{"compound": "NiCu2Al", "space_group": "R3m", "method": "EAM (force field)", "remark": "doubtful: it relaxed to a cell whose proportions differ from the given one's by over 8%", "elastic constant C44 [GPa]": 21.99, "Poisson's ratio (Hill average)": 0.344, "longitudinal speed of sound in a polycrystal [km/s]": 4.050, "transverse speed of sound in a polycrystal [km/s]": 1.977, "elastic Debye temperature [K]": 282.9}